Computed values

formula & case & method & deformation energy of the surface [eV] & deformation energy of the adsorbate [eV] & interaction energy of the deformed adsorbate and surface [eV] & nonlocal dispersion term of the adsorption energy [eV] & zero-point energy change on adsorption [eV] & highest harmonic wavenumber of the adsorbate [cm-1] \\
\hline
TiCl$_4$ on a Ge(100)-(2×1) slab whose dimer atoms each carry one H & undissociated, 0.78 molecules/nm² & r2SCAN+rVV10 & 0.02 & 0.02 & -0.47 & -0.36 & 0.01 & 490 \\